First-principles data

Formula & Case & Theory & Remark & Result \\
\hline
6-atom Mn cluster on TiN(111) terminated by a complete O layer at the positions of the next N layer & most stable configuration found, no reaction with the surface & r²SCAN+rVV10 & this method missed its lab check; a larger cell may hold a lower, longer shape; an idealized termination & per-atom dissociation energy of the supported cluster into isolated adatoms -0.06 eV; reaction energy for cluster(N) → cluster(N−1) + isolated adatom, all adsorbed -0.02 eV; Eb/n relative to isolated gas-phase atoms (positive = bound) 2.67 eV; energy to split into supported clusters of 4 and 2 atoms -0.16 eV; energy to split into supported clusters of 3 and 3 atoms -0.35 eV \\
5-atom niobium nucleus on the clean RuAl(110) surface & most stable configuration found, no reaction with the surface & r²SCAN+rVV10 & this method missed its lab check; the program warned about an electronic state; the slab's magnetism may be an artefact & per-atom dissociation energy of the supported cluster into isolated adatoms 0.04 eV; reaction energy for cluster(N) → cluster(N−1) + isolated adatom, all adsorbed 0.33 eV; formation energy per metal atom (reference: bulk metal) 0.39 eV; Eb/n relative to isolated gas-phase atoms (positive = bound) 6.37 eV; energy to split into supported clusters of 3 and 2 atoms 0.96 eV \\
a 5-atom Bi cluster on monolayer WS2 & lowest form found, unreacted with the surface & GGA-PBEsol & the same calculation in r2SCAN+rVV10 missed its lab check & per-atom dissociation energy of the supported cluster into isolated adatoms 2.11 eV; reaction energy for cluster(N) → cluster(N−1) + isolated adatom, all adsorbed 1.58 eV; Eb/n relative to isolated gas-phase atoms (positive = bound) 2.34 eV; energy to split into supported clusters of 3 and 2 atoms 2.52 eV \\
a 4-atom Pt cluster on hydroxylated monoclinic HfO2(-111), with 2.3 terminal OH and 2.3 bridging OH per nm² & lowest form found, unreacted with the surface & HSE06+D3(BJ)//r²SCAN+rVV10 & the same calculation in r2SCAN+rVV10 missed its lab check & per-atom dissociation energy of the supported cluster into isolated adatoms 0.33 eV; Eb/n relative to isolated gas-phase atoms (positive = bound) 3.86 eV \\
a 5-atom Sb cluster on monolayer 1T-HfS2 & lowest form found, unreacted with the surface & GGA-PBEsol & the same calculation in r2SCAN+rVV10 missed its lab check & per-atom dissociation energy of the supported cluster into isolated adatoms 1.66 eV; reaction energy for cluster(N) → cluster(N−1) + isolated adatom, all adsorbed 1.64 eV; Eb/n relative to isolated gas-phase atoms (positive = bound) 2.68 eV; energy to split into supported clusters of 3 and 2 atoms 2.29 eV \\
a 2-atom Cu cluster on bare Ge(100), with buckled dimers (p(2×2)) & lowest form found, unreacted with the surface & rev-vdW-DF2 & the same calculation in r2SCAN+rVV10 missed its lab check; an atom lies within the surface; the lowest form lies wholly beneath the top layer & per-atom dissociation energy of the supported cluster into isolated adatoms -0.10 eV; reaction energy for cluster(N) → cluster(N−1) + isolated adatom, all adsorbed -0.20 eV \\
a 6-atom In cluster on Ag(111) & lowest form found, unreacted with the surface & RPBE & the same calculation in r2SCAN+rVV10 missed its lab check; a larger cell may hold a lower, longer shape & per-atom dissociation energy of the supported cluster into isolated adatoms 0.25 eV; reaction energy for cluster(N) → cluster(N−1) + isolated adatom, all adsorbed 0.41 eV; Eb/n relative to isolated gas-phase atoms (positive = bound) 1.96 eV; energy to split into supported clusters of 4 and 2 atoms 0.66 eV; energy to split into supported clusters of 3 and 3 atoms 0.68 eV \\
a 6-atom Sn cluster on Si(100)-(2×1), with one H on each dimer atom & lowest form found, unreacted with the surface & GGA-PBEsol & the same calculation in r2SCAN+rVV10 missed its lab check; the intact adatom is only metastable & per-atom dissociation energy of the supported cluster into isolated adatoms 1.35 eV \\
2-atom Mg cluster on bare C54-TiSi2(001) & most stable configuration found, no reaction with the surface & r²SCAN+rVV10 & this method missed its lab check; rests on an intact structure that is metastable against reacting with the surface; the thin slab distorts; the surface is metastable, as it has a lower form & per-atom dissociation energy of the supported cluster into isolated adatoms 0.22 eV; reaction energy for cluster(N) → cluster(N−1) + isolated adatom, all adsorbed 0.43 eV; formation energy per metal atom (reference: bulk metal) 0.36 eV; Eb/n relative to isolated gas-phase atoms (positive = bound) 1.46 eV \\
5-atom Sn nanocluster on the (101) face of α-cristobalite SiO2 carrying 2.4 Me3SiO groups/nm² and 2.4 OH groups/nm² & most stable configuration found, no reaction with the surface & r²SCAN+rVV10 & this method missed its lab check; an atom lies within the surface; may include a change of the surface itself; includes the cost of raising sunken adatoms to the surface & per-atom dissociation energy of the supported cluster into isolated adatoms 1.90 eV; reaction energy for cluster(N) → cluster(N−1) + isolated adatom, all adsorbed 2.61 eV \\
6-atom Pt cluster on the β-Si3N4(10-10) surface terminated by 4.5 NH2 and 4.5 NH per nm² & most stable configuration found, no reaction with the surface & HSE06+D3(BJ)//r²SCAN+rVV10 & the same calculation in r2SCAN+rVV10 missed its lab check; an atom lies within the surface; a lower flat form between the capping groups may have been missed; rests on an intact structure that is metastable against reacting with the surface; the flat form isn't level & per-atom dissociation energy of the supported cluster into isolated adatoms 1.29 eV \\
4-atom manganese nucleus on the clean GaN(10-10) surface & most stable configuration found, no reaction with the surface & rev-vdW-DF2 & the same calculation in r2SCAN+rVV10 missed its lab check; the intact adatom is only metastable; a much lower form may have been missed; the flat form isn't level & per-atom dissociation energy of the supported cluster into isolated adatoms 0.38 eV; reaction energy for cluster(N) → cluster(N−1) + isolated adatom, all adsorbed 0.99 eV \\
6-atom rhenium nucleus on the clean GaAs(110) surface & most stable configuration found, no reaction with the surface & r²SCAN+rVV10 & this method missed its lab check; may include a change of the surface itself; a larger cell may hold a lower, longer shape; rests on an intact structure that is metastable against reacting with the surface & per-atom dissociation energy of the supported cluster into isolated adatoms 1.67 eV; reaction energy for cluster(N) → cluster(N−1) + isolated adatom, all adsorbed 3.01 eV; formation energy per metal atom (reference: bulk metal) 2.46 eV; Eb/n relative to isolated gas-phase atoms (positive = bound) 5.50 eV; energy to split into supported clusters of 4 and 2 atoms 3.30 eV; energy to split into supported clusters of 3 and 3 atoms 2.57 eV \\
Ag_6 cluster on 1L-MoSe2 & most stable configuration found, no reaction with the surface & rev-vdW-DF2 & the same calculation in r2SCAN+rVV10 missed its lab check & per-atom dissociation energy of the supported cluster into isolated adatoms 1.04 eV; reaction energy for cluster(N) → cluster(N−1) + isolated adatom, all adsorbed 1.82 eV; formation energy per metal atom (reference: bulk metal) 1.03 eV; Eb/n relative to isolated gas-phase atoms (positive = bound) 1.74 eV; energy to split into supported clusters of 4 and 2 atoms 1.93 eV; energy to split into supported clusters of 3 and 3 atoms 2.25 eV \\
Ta ad-cluster of 3 atoms on Rh(111) & most stable configuration found, no reaction with the surface & RPBE & the same calculation in r2SCAN+rVV10 missed its lab check & per-atom dissociation energy of the supported cluster into isolated adatoms -0.28 eV; reaction energy for cluster(N) → cluster(N−1) + isolated adatom, all adsorbed -0.46 eV; formation energy per metal atom (reference: bulk metal) 0.49 eV; Eb/n relative to isolated gas-phase atoms (positive = bound) 6.98 eV \\
3-atom Bi cluster on hydroxylated α-Al2O3(0001), with 15.3 bridging OH per nm² & most stable configuration found, no reaction with the surface & GGA-PBEsol & the same calculation in r2SCAN+rVV10 missed its lab check; the flat form isn't level & per-atom dissociation energy of the supported cluster into isolated adatoms 1.63 eV; reaction energy for cluster(N) → cluster(N−1) + isolated adatom, all adsorbed 2.29 eV; Eb/n relative to isolated gas-phase atoms (positive = bound) 2.08 eV \\
4-atom indium cluster supported on monolayer SnS2 in the 1T phase & most stable configuration found, no reaction with the surface & r²SCAN+rVV10 & this method missed its lab check & per-atom dissociation energy of the supported cluster into isolated adatoms -0.14 eV; reaction energy for cluster(N) → cluster(N−1) + isolated adatom, all adsorbed -0.20 eV; Eb/n relative to isolated gas-phase atoms (positive = bound) 2.23 eV; energy to split into supported clusters of 2 and 2 atoms -0.15 eV \\
a 2-atom Ti cluster on Mo(110), with half a layer of O in threefold hollows (2×1) & lowest form found, including any reaction with the surface & r²SCAN+rVV10 & this method missed its lab check; it reacts with the surface, and a lower structure may well be missing & per-atom dissociation energy of the supported cluster into isolated adatoms 0.85 eV; formation energy per metal atom (reference: bulk metal) -1.02 eV; Eb/n relative to isolated gas-phase atoms (positive = bound) 5.89 eV \\
a 4-atom Rh cluster on θ-TaN(0001), with a full layer of NH in the places of the next N & lowest form found, unreacted with the surface & RPBE & the same calculation in r2SCAN+rVV10 missed its lab check; the intact adatom is only metastable; rests on an intact structure that is metastable against reacting with the surface; an idealized termination & per-atom dissociation energy of the supported cluster into isolated adatoms 1.66 eV \\
In_2/β-Mo2N(001) (bare surface) & most stable configuration found, no reaction with the surface & r²SCAN+rVV10 & this method missed its lab check; the slab's magnetism may be an artefact & per-atom dissociation energy of the supported cluster into isolated adatoms 0.01 eV; reaction energy for cluster(N) → cluster(N−1) + isolated adatom, all adsorbed 0.01 eV; Eb/n relative to isolated gas-phase atoms (positive = bound) 3.15 eV \\
5-atom rhodium nucleus on the clean monoclinic WO3(001) surface & most stable configuration found, no reaction with the surface & GGA-PBEsol & the same calculation in r2SCAN+rVV10 missed its lab check & per-atom dissociation energy of the supported cluster into isolated adatoms 0.85 eV; reaction energy for cluster(N) → cluster(N−1) + isolated adatom, all adsorbed 2.10 eV; formation energy per metal atom (reference: bulk metal) 1.91 eV; Eb/n relative to isolated gas-phase atoms (positive = bound) 4.77 eV; energy to split into supported clusters of 3 and 2 atoms 3.15 eV \\
In ad-cluster of 2 atoms on Ir(111) & most stable configuration found, no reaction with the surface & r²SCAN+rVV10 & this method missed its lab check & per-atom dissociation energy of the supported cluster into isolated adatoms 0.03 eV; reaction energy for cluster(N) → cluster(N−1) + isolated adatom, all adsorbed 0.05 eV; Eb/n relative to isolated gas-phase atoms (positive = bound) 3.69 eV \\
4-atom gold nucleus on the clean InP(110) surface & most stable configuration found, no reaction with the surface & HSE06+D3(BJ)//r²SCAN+rVV10 & the same calculation in r2SCAN+rVV10 missed its lab check; rests on an intact structure that is metastable against reacting with the surface; the flat form isn't level & per-atom dissociation energy of the supported cluster into isolated adatoms 0.61 eV; Eb/n relative to isolated gas-phase atoms (positive = bound) 2.97 eV; energy to split into supported clusters of 2 and 2 atoms 0.04 eV \\
6-atom tin cluster supported on monolayer PtSe2 in the 1T phase & most stable configuration found, no reaction with the surface & r²SCAN+rVV10 & this method missed its lab check & per-atom dissociation energy of the supported cluster into isolated adatoms 1.19 eV; reaction energy for cluster(N) → cluster(N−1) + isolated adatom, all adsorbed 1.73 eV; Eb/n relative to isolated gas-phase atoms (positive = bound) 2.83 eV; energy to split into supported clusters of 4 and 2 atoms 2.11 eV; energy to split into supported clusters of 3 and 3 atoms 1.95 eV \\